DFT results

NH2,H-passivated AlN(10-10) (1 NH2 per outermost Al, 1 H per outermost N), recoil ejection of Al(NH2) from the surface, 0.93 nm² cell, 0 K, one simulation of a 17.25 eV kick along the outward normal to the whole Al(NH2) unit, which is anchored by 3 Al-N bonds and whose Al sits 2.49 Å below the top atom by r²SCAN molecular dynamics -> normal component of the Al(NH2) kinetic energy after 62.3 fs 2.54 eV, normal component of the Al(NH2) kinetic energy after 78.66 fs 2.06 eV, normal component of the Al(NH2) kinetic energy after 94.94 fs 2.12 eV